With vdW-DF, we obtain for PdSnSe3 (space group C2/m) a hole mass (harmonic mean over directions) of 1.117 m_e.
Calculations on Na2LaSbTe3S (space group Pm) with GW (G0W0 from r2SCAN) yield a calculated smallest direct gap of 2.220 eV.